DFT results

Within DFT-LDA, Te2Se in R3m (1.5 GPa) is found to have a volume of 27 Å³/atom.